First-principles data

Ba2CrSbO6 in Fm-3m was studied in PET-OMat-S (machine-learned potential), where its lowest q = 0 optical phonon frequency ν_opt (minus sign if imaginary) equals 123.3 cm-1.
Within r²SCAN+rVV10, PdRuO4 in Cmmm, #65 is found to have an average volume per atom of 10.5 A^3/atom.
Within DFT-PBEsol, HgZn2AsI3 in Pm, #6 is found to have a lowest q = 0 optical phonon frequency ν_opt (minus sign if imaginary) of 22.56 cm-1.
Within DFT (LDA), AgRu in Pmma, #51 is found to have a near-Fermi-level density of states (DOS, window half-width ≈ 0.2 eV) of 1.062 states/eV per atom and a mean Fermi speed of 2.929 10⁵ m/s.